{"compound": "hexagonal K4Na2SbBi", "space_group": "P-6m2, hexagonal", "method": "PET-MAD-S 1.6 (machine-learned potential)", "bulk elastic modulus [GPa]": 13}
{"compound": "trigonal Ba3SrFe2O9", "space_group": "P-3m1, trigonal", "method": "PBEsol", "bulk elastic modulus [GPa]": 92}
{"compound": "CeIn2", "space_group": "Cmmm", "method": "SevenNet-l3i5 (machine-learned potential)", "bulk elastic modulus [GPa]": 45}
{"compound": "trigonal MoCo3Si5", "space_group": "P3m1, trigonal", "method": "PET-OMat-S (machine-learned potential)", "bulk elastic modulus [GPa]": 159}